Ti4BiSb3 in R3, No. 146
functional: HSE06
density of states within about 0.4 eV of the Fermi level: 0.443 states/eV per atom
energy of mixing from TiBi and TiSb in the P213 structure: 5.588 meV/atom

TiTaMo2 in P4/mmm, No. 123, Nb_Ta, 1 of 8 replaced
functional: r2SCAN
substitution energy: 0.08 eV

NaIBr2 in P63/mmc
functional: r2SCAN+D3(BJ)
mean electron mass: 0.41 m_e

BaSiGe in P213, No. 198
functional: HSE06
energy of formation: -0.44 eV/atom

Ni8In3AuZn4 in Immm, No. 71
functional: EV93
density of states within about 0.4 eV of the Fermi level: 0.471 states/eV per atom

LaRhSn5 in P4/mmm, No. 123
functional: PBEsol
density of states within about 0.4 eV of the Fermi level: 0.485 states/eV per atom

CaLaPt4 in F-43m, No. 216, Pd_Pt, 1 of 16 replaced
functional: MACE-MPA-0 (machine-learned potential)
substitution energy: 0.35 eV

Mn3Fe2Co2 in R3m, No. 160, (11-20)-oriented surface, slab thickness = 6.0 Å
functional: PBEsol
remark: doubtful
mean distance to the nearest neighbour: 2.368 Å
distance between the film's outermost nuclei: 5.008 Å
shortest distance between two atoms: 2.330 Å

Ti4N3 in I4/mmm, No. 139, (1 0 0)-oriented surface, slab thickness = 6.3 Å
functional: r2SCAN
mean distance to the nearest neighbour: 2.036 Å
distance between the film's outermost nuclei: 4.442 Å
shortest distance between two atoms: 1.969 Å

NiAlP in F-43m, No. 216, (1 1 0)-oriented surface, slab thickness = 15.4 Å
functional: r2SCAN
mean distance to the nearest neighbour: 2.317 Å
distance between the film's outermost nuclei: 13.63 Å
shortest distance between two atoms: 2.252 Å

GeSiN2O in Pmm2, No. 25
functional: HSE06
theoretical widest gap near the Fermi level: 5.339 eV
theoretical gap between filled and empty levels: 5.339 eV

BaCuGa2 in Cmcm, No. 63, (0 0 1)-oriented surface, slab thickness = 7.1 Å
functional: HSE06
density of states within about 0.2 eV of the Fermi level: 0.674 states/eV per atom